{"compound": "Cs2SrPb2Se4", "space_group": "C2/m", "method": "PBEsol", "frequency of the lowest Γ-point optical mode (negative values denote imaginary frequencies) [cm^-1]": 27.33}
{"compound": "BaCaBiF", "space_group": "P4/nmm", "method": "HSE06", "frequency of the lowest Γ-point optical mode (negative values denote imaginary frequencies) [cm^-1]": 38.09}
{"compound": "LiCuGa2Se2S2", "space_group": "C2", "system": "+2.4% biaxial strain in the (010) plane, other dimensions held", "method": "PET-OMat-S+D3(BJ) (machine-learned potential)", "frequency of the lowest Γ-point optical mode (negative values denote imaginary frequencies) [cm^-1]": 72.17}
{"compound": "CdNbPd2", "space_group": "P4/mmm", "method": "BEEF-vdW", "frequency of the lowest Γ-point optical mode (negative values denote imaginary frequencies) [cm^-1]": 88.40}
{"compound": "YAgSeS", "space_group": "P3m1", "method": "r2SCAN", "frequency of the lowest Γ-point optical mode (negative values denote imaginary frequencies) [cm^-1]": 12.06}
{"compound": "In4O5Te", "space_group": "C2/m", "method": "MACE-MPA-0 (machine-learned potential)", "frequency of the lowest Γ-point optical mode (negative values denote imaginary frequencies) [cm^-1]": -45.35}
{"compound": "RbCa2Cl5", "space_group": "Immm", "method": "PET-MAD-S 1.6+D3(BJ) (machine-learned potential)", "frequency of the lowest Γ-point optical mode (negative values denote imaginary frequencies) [cm^-1]": 48.65}
{"compound": "Sc2Co", "space_group": "I4/mcm", "system": "fixed Nb2Co cell", "method": "PBEsol", "frequency of the lowest Γ-point optical mode (negative values denote imaginary frequencies) [cm^-1]": 60.75}
{"compound": "BeLiVO4", "space_group": "I-4", "method": "r2SCAN", "frequency of the lowest Γ-point optical mode (negative values denote imaginary frequencies) [cm^-1]": 227.8, "one-third of the trace of the high-frequency dielectric tensor": 3.352, "mean long-wavelength refractive index": 1.831, "signed birefringence (n_ε − n_ω)": -0.013}
{"compound": "CdSiBi2", "space_group": "I-42d", "system": "+2% [100] uniaxial strain", "method": "r2SCAN", "frequency of the lowest Γ-point optical mode (negative values denote imaginary frequencies) [cm^-1]": 16.72}
{"compound": "Ti2Al", "space_group": "P63/mmc", "method": "PET-OMat-S (machine-learned potential)", "frequency of the lowest Γ-point optical mode (negative values denote imaginary frequencies) [cm^-1]": 95.36}
{"compound": "V5Al", "space_group": "Cmmm", "method": "r2SCAN", "frequency of the lowest Γ-point optical mode (negative values denote imaginary frequencies) [cm^-1]": 151.4}
{"compound": "Ba2TlTaO6", "space_group": "Fm-3m", "system": "+0.8% uniaxial strain along [001]", "method": "PBEsol", "frequency of the lowest Γ-point optical mode (negative values denote imaginary frequencies) [cm^-1]": -116.0}
{"compound": "CaCo2Ge2", "space_group": "I4/mmm", "system": "fixed BaCo2Ge2 cell", "method": "HSE06", "frequency of the lowest Γ-point optical mode (negative values denote imaginary frequencies) [cm^-1]": 84.34}
{"compound": "chalcopyrite ZnGeSb2", "system": "biaxially strained by -1.5% in the (001) plane", "method": "LDA", "frequency of the lowest Γ-point optical mode (negative values denote imaginary frequencies) [cm^-1]": 50.25}
{"compound": "Sr2AuCu", "space_group": "Fm-3m", "method": "AM05", "frequency of the lowest Γ-point optical mode (negative values denote imaginary frequencies) [cm^-1]": 54.66}